Simulation summary

gas-phase ligand exchange Ru(Me-amd)2(CO)2 + Al(CH3)3 → Ru(Me-amd)(CH3)(CO)2 + Al(Me-amd)(CH3)2, Me-amd: N,N'-dimethylacetamidinate
functional: ωB97X-D3(BJ)
transition-state entropy at 298 K and 1 bar (relative to the separated reactants, singlet path, step 2 of 2): -236.3 J/(mol K)
zero-point contribution to the transition-state enthalpy (relative to the separated reactants, singlet path, step 2 of 2): 13.5 kJ/mol

gas-phase dissociative ionization e⁻ + Hthd → (CH3)2CC(OH)CHC(O)C(CH3)3 + CH3⁺ + 2 e⁻, parent molecule: 2,2,6,6-tetramethyl-3,5-heptanedione (enol)
functional: r2SCAN-D4//ωB97X-D3(BJ)
thermochemical threshold energy at 0 K: 12.86 eV

bare a-InGaZnO4, C atom (bonded to 4 C) of intact adsorbed dicobalt hexacarbonyl tert-butylacetylene, surface concentration Γ = 0.86 nm⁻²
functional: r2SCAN ΔSCF on r2SCAN+rVV10 geometries
remark: its lab check passed, but had no case like this; one small patch, and a learned potential made the glass
core-level C 1s binding energy (from the vacuum level of the adsorbate-free surface, calibrated to one measured line): 290.96 eV

Al_4 on Ru(0001)-(2×2)-O (0.25 ML, hcp sites), most favorable adsorption geometry found, cluster unreacted with the surface
functional: r2SCAN+rVV10
remark: this method missed its lab check; a larger cell may hold a lower, longer shape; rests on an intact structure that is metastable against reacting with the surface; the slab's magnetism may be an artefact
binding energy per atom against isolated adatoms (positive if bound): 0.15 eV
energy to detach one atom as an isolated adatom: 0.29 eV
energy per atom relative to the bulk metal: -0.51 eV
binding energy per atom against free atoms (positive if bound): 4.25 eV
energy to split into adsorbed clusters of 2 and 2 atoms: 0.62 eV